{"compound": "nickel germanate", "space_group": "I4₁/amd", "method": "DFT-r2SCAN", "lattice parameter along the a axis [Å]": 5.817, "unit cell dimension c [Å]": 8.226}
{"compound": "CsLiSeO4", "space_group": "F-43m", "system": "neutral Se vacancy, 56-atom cell", "method": "r2SCAN+rVV10", "remark": "doubtful: the cell's symmetry or starting geometry may have kept it from a lower structure", "cell spin magnetic moment [μB]": 6, "largest local magnetic moment (spin contribution) [μB]": 1.416}
{"compound": "Hf₈C₃N₄", "space_group": "C2/m", "system": "Sn dopant on a Hf site (next to 1 C and 4 N), sublattice concentration 1/16", "method": "DFT-HSE06", "near-Fermi-level density of states (DOS, window half-width ≈ 0.4 eV) [states/eV per atom]": 0.219}
{"compound": "FeZrBr6", "space_group": "C2/m", "system": "Te substituting for Br (site 2 of 2), 1 in 24", "method": "DD-r2SCANH", "calculated maximum gap around the Fermi energy [eV]": 1.594, "calculated ε(lowest unoccupied) − ε(highest occupied) [eV]": 1.594, "cell spin magnetic moment [μB]": 1}
{"compound": "HgLiCsF₆", "space_group": "P312", "method": "DFT-PBEsol", "lattice parameter along the a axis [Å]": 5.455, "unit cell dimension c [Å]": 6.487, "crystallographic density Dx [g cm⁻³]": 4.513, "avg. NN distance rNN [Å]": 2.146, "shortest interatomic distance d_min [Å]": 2.042}
{"compound": "Nb₃TaC₂", "space_group": "Pmc2₁", "method": "AM05", "near-Fermi-level density of states (DOS, window half-width ≈ 0.4 eV) [states/eV per atom]": 0.420}
{"compound": "GaZr₂", "space_group": "P6₃/mmc", "system": "neutral Ga vacancy, 36-atom supercell", "method": "DFT-r2SCAN", "mean outward NN displacement Δr around the defect [Å]": -0.011, "maximum atomic displacement in the host lattice [Å]": 0.262}
{"compound": "Ta3NbV", "space_group": "C2/m", "system": "(010) surface, 9.1 Å film", "method": "DFT-PBEsol", "WF [eV]": 4.77}